Simulation summary

With r²SCAN, we obtain for gallium(II) sulfide (GaS) (P2/m, No. 10) a mass per unit volume of 3.64 g/cm3, a ΔE vs. competing phases of 35 meV atom⁻¹ and a cohesive energy (E_coh) of 3.64 eV per atom. As measured, GaS (hexagonal (lamellar), P63/mmc) has a density of 3.86 g/cm³. With r²SCAN, we obtain for ThRe₂SiC (Cmcm, No. 63) a mass per unit volume of 13.20 g/cm3, a cohesive energy (E_coh) of 7.19 eV per atom and a total DOS at the Fermi energy of 0.521 per eV per atom. With r2SCAN+rVV10, we obtain for MgGa₂SiAs₄ (I-42m, No. 121) a mass per unit volume of 4.46 g/cm3, a ΔE vs. competing phases of 15 meV atom⁻¹ and a cohesive energy (E_coh) of 3.53 eV per atom. With r2SCAN+rVV10, we obtain for CaGa2As2 (R-3m) a mass per unit volume of 4.83 g/cm3, a ΔE vs. competing phases of -22 meV atom⁻¹ and a cohesive energy (E_coh) of 3.65 eV per atom. In the lab, CaGa2As2 (trigonal) shows a density of 4.793 g/cm³ (200 K, calculated from X-ray cell). Calculations on Cs₃AlO₃ (P2₁/c, No. 14) with r²SCAN yield a mass per unit volume of 4.75 g/cm3, a ΔE vs. competing phases of -9 meV atom⁻¹ and a cohesive energy (E_coh) of 4.11 eV per atom. Calculations on HfCu (P4/nmm, No. 129) with r²SCAN yield a mass per unit volume of 12.05 g/cm3, a ΔE vs. competing phases of 24 meV atom⁻¹, a cohesive energy (E_coh) of 5.28 eV per atom and a total DOS at the Fermi energy of 0.54 per eV per atom. Calculations on rhombohedral KNbO3 (R3m) with r²SCAN yield a mass per unit volume of 4.59 g/cm3, a ΔE vs. competing phases of -65 meV atom⁻¹ and a cohesive energy (E_coh) of 5.94 eV per atom. Measurements on KNbO3 (rhombic, Amm2) find a density of 4.64 g/cm³. With r²SCAN, we obtain for CuTi₆NbN₈ (Fm-3m, No. 225) a mass per unit volume of 5.94 g/cm3, a ΔE vs. competing phases of 158 meV atom⁻¹, a cohesive energy (E_coh) of 6.31 eV per atom and a total DOS at the Fermi energy of 0.50 per eV per atom. With r2SCAN+rVV10, we obtain for Sr₃LuBi₃ (R3c, No. 161) a mass per unit volume of 7.37 g/cm3, a ΔE vs. competing phases of -24 meV atom⁻¹ and a cohesive energy (E_coh) of 3.66 eV per atom. With r2SCAN+rVV10, we obtain for CdTe₄ (P4₂/m, No. 84) a mass per unit volume of 5.57 g/cm3 and a cohesive energy (E_coh) of 2.29 eV per atom. Calculations on Er₂SiO₄Se (Pbcm, No. 57) with r²SCAN yield a mass per unit volume of 7.70 g/cm3 and a ΔE vs. competing phases of 3 meV atom⁻¹. In experiments on it, the density is 7.562 g/cm³ (X-ray density). With r2SCAN+rVV10, we obtain for Li3NbO4 (I-43m) a mass per unit volume of 4.03 g/cm3, a ΔE vs. competing phases of -39 meV atom⁻¹ and a cohesive energy (E_coh) of 5.54 eV per atom. With r²SCAN, we obtain for Co₃Pt (Pmmn, No. 59) a mass per unit volume of 12.87 g/cm3, a ΔE vs. competing phases of 21 meV atom⁻¹, a cohesive energy (E_coh) of 5.03 eV per atom and a total DOS at the Fermi energy of 0.51 per eV per atom. Calculations on Mn2PdO6 (Pnnm) with r2SCAN+U yield a mass per unit volume of 5.98 g/cm3 and a ΔE vs. competing phases of 16 meV atom⁻¹. Calculations on Li2Cu5Zn5 (Pmm2) with r²SCAN yield a mass per unit volume of 7.32 g/cm3, a ΔE vs. competing phases of 16 meV atom⁻¹, a cohesive energy (E_coh) of 2.62 eV per atom and a total DOS at the Fermi energy of 0.25 per eV per atom. With rev-vdW-DF2, we obtain for dibarium nitride (Ba₂N) (P-6m2, No. 187) a mass per unit volume of 4.75 g/cm3, a ΔE vs. competing phases of 154 meV atom⁻¹ and a total DOS at the Fermi energy of 0.62 per eV per atom. Calculations on Zr₄MoN₂ (I4/mmm, No. 139) with r²SCAN yield a mass per unit volume of 7.38 g/cm3, a ΔE vs. competing phases of 66 meV atom⁻¹, a cohesive energy (E_coh) of 6.54 eV per atom and a total DOS at the Fermi energy of 0.60 per eV per atom. Calculations on Sr₆Mn₅O₁₆ (Cmce, No. 64) with r2SCAN+U yield a mass per unit volume of 5.15 g/cm3 and a ΔE vs. competing phases of 13 meV atom⁻¹. With r2SCANh, we obtain for NdGeTaO6 (P312) a mass per unit volume of 7.11 g/cm3 and a ΔE vs. competing phases of 56 meV atom⁻¹. Calculations on Ba₉Mn₇O₂₀ (C2/c, No. 15) with r²SCAN yield a mass per unit volume of 5.95 g/cm3, a ΔE vs. competing phases of 21 meV atom⁻¹ and a cohesive energy (E_coh) of 5.32 eV per atom. With PBEsol, we obtain for Na₂BaCaBi₃ (P2₁3, No. 198) a mass per unit volume of 5.89 g/cm3, a ΔE vs. competing phases of 163 meV atom⁻¹ and a total DOS at the Fermi energy of 0.51 per eV per atom. With vdW-DF-cx, we obtain for Na3Se4 (C2) a mass per unit volume of 3.38 g/cm3 and a ΔE vs. competing phases of 85 meV atom⁻¹. Calculations on Na₂SnGeI₃Br₃ (R3, No. 146) (non-spin-polarized) with r2SCAN+rVV10 yield a mass per unit volume of 4.20 g/cm3 and a cohesive energy (E_coh) of 2.80 eV per atom. With r²SCAN, we obtain for Ca3SnTe4 (Pm-3m) a mass per unit volume of 4.79 g/cm3, a ΔE vs. competing phases of 6 meV atom⁻¹ and a cohesive energy (E_coh) of 3.83 eV per atom.